Computed values

According to RPBE, a (10-10)-oriented cobalt arsenide surface (P63/mmc) (slab: large) has a RPBE-calculated hydrogen adsorption energy ΔE_H* of -0.10 eV.

According to RPBE, a (100)-oriented RhPd2As6 surface (P21/c) has a RPBE-calculated hydrogen adsorption energy ΔE_H* of 0.05 eV.

At the RPBE level, a (0001)-oriented NiPtSn surface (P63/mmc) shows a RPBE-calculated hydrogen adsorption energy ΔE_H* of 0.11 eV.

At the RPBE level, the (010) surface of Ni6GaGe2Sb (P21/c) shows a RPBE-calculated hydrogen adsorption energy ΔE_H* of -0.49 eV, a RPBE-calculated chlorine adsorption energy ΔE_Cl* of -0.74 eV and a ΔE_H* − ΔE_Cl* (RPBE) of 0.26 eV.

According to RPBE, a (001)-oriented Mn6Ge surface (C2/m) (remark: relaxed again to an a axis 9% shorter than its try's) has a RPBE-calculated hydrogen adsorption energy ΔE_H* of -0.39 eV, a RPBE-calculated nitrogen adsorption energy ΔE_N* of -1.16 eV and a ΔE_H* − ΔE_N* (RPBE) of 0.77 eV.

At the RPBE level, a (0001)-oriented Li3PtAg5Sn3 surface (P3m1) (slab: large) shows a RPBE-calculated hydrogen adsorption energy ΔE_H* of -0.16 eV, a RPBE-calculated sulfur adsorption energy ΔE_S* of -0.89 eV and a ΔE_H* − ΔE_S* (RPBE) of 0.73 eV.

At the RPBE level, a (0001)-oriented Rh7PdZn6Te surface (P3m1) shows a RPBE-calculated hydrogen adsorption energy ΔE_H* of -0.45 eV.

At the RPBE level, a (0001)-oriented LiMg3Ir2GaGe surface (P-3m1) (slab: large) shows a RPBE-calculated hydrogen adsorption energy ΔE_H* of -0.39 eV, a *CH3 adsorption energy ΔE from RPBE of 0.96 eV and a ΔE_H* − ΔE_CH3* from RPBE of -1.34 eV.

At the RPBE level, MgPdAu6 (Fmmm) shows a RPBE-calculated hydrogen adsorption energy ΔE_H* of 0.00 eV, a *CO adsorption energy ΔE from RPBE of -0.87 eV and a ΔE_H* − ΔE_CO* from RPBE of 0.86 eV.

According to RPBE, the (100) surface of FeCoSi2 (P21) has a RPBE-calculated hydrogen adsorption energy ΔE_H* of 0.01 eV, a RPBE-calculated chlorine adsorption energy ΔE_Cl* of -0.65 eV and a ΔE_H* − ΔE_Cl* (RPBE) of 0.66 eV.

At the RPBE level, the (110) surface of Nb5Te4 (I4/m) shows a RPBE-calculated hydrogen adsorption energy ΔE_H* of 0.31 eV, a *OH adsorption energy ΔE from RPBE of -0.38 eV and a ΔE_H* − ΔE_OH* from RPBE of 0.69 eV.

At the RPBE level, the (121) surface of FeIr4 (I4/m) shows a RPBE-calculated hydrogen adsorption energy ΔE_H* of -0.41 eV, a RPBE-calculated oxygen adsorption energy ΔE_O* of 0.53 eV and a ΔE_H* − ΔE_O* (RPBE) of -0.95 eV.

According to RPBE, a (001)-oriented W8ReAl2Si6 surface (I4mm) has a RPBE-calculated hydrogen adsorption energy ΔE_H* of -0.66 eV.

At the RPBE level, the (001) surface of W2CoSn (P4/nmm) (slab: large) shows a RPBE-calculated hydrogen adsorption energy ΔE_H* of 0.57 eV.

According to RPBE, Ta5N6 (P63/mcm) (slab: large) has a RPBE-calculated hydrogen adsorption energy ΔE_H* of -0.88 eV.

According to RPBE, a (210)-oriented NiPtSi surface (Pnma) has a RPBE-calculated hydrogen adsorption energy ΔE_H* of -0.28 eV.

According to RPBE, a (101)-oriented YPa3Pt4 surface (P-1) has a RPBE-calculated hydrogen adsorption energy ΔE_H* of -0.43 eV, a *CO adsorption energy ΔE from RPBE of -1.75 eV and a ΔE_H* − ΔE_CO* from RPBE of 1.33 eV.

At the RPBE level, a (001)-oriented Ca4Cu3Ga surface (Amm2) shows a RPBE-calculated hydrogen adsorption energy ΔE_H* of -0.32 eV.

At the RPBE level, the (001) surface of KMo6S12 (P-1) (slab: large) shows a RPBE-calculated hydrogen adsorption energy ΔE_H* of -0.05 eV, a *OH adsorption energy ΔE from RPBE of 1.12 eV and a ΔE_H* − ΔE_OH* from RPBE of -1.17 eV.

At the RPBE level, thorium digermanide (Cmcm) shows a RPBE-calculated hydrogen adsorption energy ΔE_H* of -0.31 eV.

At the RPBE level, a (211)-oriented Ru3Ge4As3 surface (Im-3m) shows a RPBE-calculated hydrogen adsorption energy ΔE_H* of 0.04 eV.

At the RPBE level, a (10-14)-oriented CaVO2 surface (R-3m) shows a RPBE-calculated hydrogen adsorption energy ΔE_H* of -0.21 eV.

According to RPBE, the (100) surface of NbV2O6 (P21) has a RPBE-calculated hydrogen adsorption energy ΔE_H* of -0.20 eV.

According to RPBE, a (11-1)-oriented α-osmium tetraphosphide surface (P21/c) has a RPBE-calculated hydrogen adsorption energy ΔE_H* of -0.28 eV.